We ran r2SCAN on AgCd2InS4 (silver cadmium indium sulfide) (Cm, No. 8) and found that its electronic part of the relative permittivity at the r²SCAN level is 6.15.
We ran RPBE on a (10-10)-oriented surface of δ-SnAu (P63/mmc, No. 194) and found that its surface energy γ is 0.40 J/m².
We ran r2SCAN+rVV10 on the (100) surface of KEuAsSe3 (P21/c) and found that its surface energy γ is 0.30 J/m².
When Y5Ga2Bi2 (Cmce) is calculated with r2SCAN, the modulus of rigidity is 35 GPa and the tensile modulus is 89 GPa.
We ran HSE06 on AgZnInSe3 (C2221) (carriers: both) and found that its smallest HSE06 direct gap between the first and second conduction bands near the band edge (up to 5 eV) is 2.14 eV, its mh* in the lightest direction (HSE06) is 0.52 mₑ, its largest principal hole effective mass (HSE06) is 0.86 mₑ, its assured m*_DOS,h (HSE06) is 0.61 mₑ, its p-type Fermi surface complexity factor calculated with the HSE06 hybrid functional is 0.9 and its assured Nv*K* for holes (HSE06) is 0.9.
When a neutral Ga vacancy (VGa) in Pt-Ga compound Pt2Ga3 (P-3m1, No. 164) is calculated with r2SCAN, the vacancy-induced change in total magnetic moment is 0.00 Bohr magnetons.
We ran HSE06 on orthorhombic CrVO4 (Cmcm) and found that its formation energy is -2.39 eV/atom.
We ran r2SCAN on SmGaTe2 (samarium gallium telluride) (P21/m, No. 11) (remark: 4f moments left out) and found that its magnetic moment per atom is 0.00 μ_B/atom.
When a neutral O vacancy (VO) in Mn6AgAs7O24 (P21/m, No. 11) is calculated with r2SCAN+U, the vacancy-induced change in total magnetic moment is 0.00 Bohr magnetons.
When Ca2CuO3 (calcium copper oxide) (Immm, No. 71) is calculated with r2SCAN, the magnetic moment per atom is 0.00 μ_B/atom.
We ran r2SCAN on a C self-interstitial (C_{i}) in Hf8C4N (R-3m, No. 166) and found that its binding energy of a single interstitial C atom is 2.70 eV, its volume change on inserting one C atom is 3.9 Å³ and its change in total cell magnetisation on addition of one carbon atom is 0.00 Bohr magnetons.
When BaMg7Cd24Te32 (barium magnesium cadmium telluride) (Fmm2, No. 42) is calculated with HSEsol, the computed E_gap is 1.78 eV.
When Zn15CaGe16O48 (R3, No. 146) is calculated with r2SCANh, the magnetic moment per atom is 0.00 μ_B/atom.
We ran r2SCAN on a (201)-oriented surface of Hf-Al compound Hf2Al (I4/mcm, No. 140) and found that its workfunction is 3.88 eV.
We ran r2SCAN on interstitial H (H_{i}) in La-Sn compound La2Sn3 (P-1, No. 2) and found that its binding energy of a single interstitial H atom is 0.06 eV, its volume change on inserting one H atom is 3.3 Å³ and its change in total cell magnetisation on addition of one hydrogen atom is 0.00 Bohr magnetons.
We ran r2SCAN on a (001)-oriented surface of Mg2AlO5B (Pbam, No. 55) (remark: may be polar) and found that its surface energy γ is 1.57 J/m².
We ran r2SCAN on interstitial S in Co7NiSi16 (Fm-3m) (remark: with one Co atom pushed out of its site, with the framework broken) and found that its binding energy of a single interstitial S atom is -2.04 eV.
When CdCu2GeTe4 (Pmn21, No. 31) is calculated with r2SCAN+rVV10, the formation energy is -0.19 eV/atom.
We ran PBE0 on Zn8Ge8Te8SO47 (P1, No. 1) and found that its computed E_gap is 3.48 eV.
We ran r2SCAN on Sc4GeSe3 (I4/mmm, No. 139) and found that its elongation of the equilibrium morphology is 1.05, its flatness of the Wulff construction is 1, its average surface energy γ_avg of the Wulff particle is 0.63 J/m², its formation energy E_f of 5 nm NPs is -1.545 eV/atom, its sphericity (Wulff construction) is 0.81 and its relative area of the {001} form in the equilibrium morphology is 31.9 %.
We ran r2SCAN on murdochite-type MnMg6O8 and found that its bulk modulus B0 is 152 GPa.
We ran r2SCAN on Li24Nb7VO32 (lithium niobium vanadium oxide) (R3m, No. 160) and found that its atomic volume is 9.1 Å³ per atom.
We ran r2SCAN on Na2CrO4 (sodium chromium oxide) (Cmcm, No. 63) and found that its crystallographic density Dx is 2.84 g/cm^3, its energy above the lowest-energy combination of other phases is -134 meV/atom and its E_coh per atom is 4.49 eV/atom. In the lab, it shows a density of 2.723 g/cm³ (given as specific gravity) and a cohesive energy of 2950.1 kJ/mol (enthalpy of atomisation at 298 K).
We ran r2SCAN on the La-Pd-Al compound La3Pd4Al4 (Immm, No. 71) and found that its modulus of rigidity is 29 GPa and its tensile modulus is 80 GPa.